Computed values

Calculations on Zr2Ni2Au in P4/mbm with hybrid DFT (HSE06) yield a calculated E_g of 0.00 eV.

With SevenNet-l3i5 (machine-learned potential), we obtain for ZrCr3Mo3P4 in P-6m2 an elastic Debye temperature θ_D of 414.4 K.

Calculations on Sb replacing As (site 1 of 2) in Sc8GeAs5 in I-4 (1 out of 10) with DFT (r2SCAN) yield a density of electronic states g(E) within roughly 0.4 eV on either side of the Fermi level of 0.850 states/eV per atom.

Calculations on BeSiSb2 in I-42d with DFT (LDA) yield a calculated E_g of 0.41 eV.

Calculations on Rb2CoO3 in Cmce with DFT (PBEsol) (remark: not the ground state) yield a volume of 18.1 Å3/atom.

With SCAN+rVV10, we obtain for MgV2Cl6 in C2/m (remark: not the ground state; doubtful) a hole effective mass m_h* harmonically averaged over directions of 5.694 m_e.

With MS0, we obtain for a neutral La-site vacancy in Ba2LaNbO6 in I4/m (periodic cell with 40 atoms) a M_tot per cell of 3 μB and a maximum local spin moment of 0.474 μB.

With DFT (PBEsol), we obtain for a Ba2Mg6In(100) slab in C2/m (t_film = 15.9 Å) a surface energy γ of 0.52 J m⁻².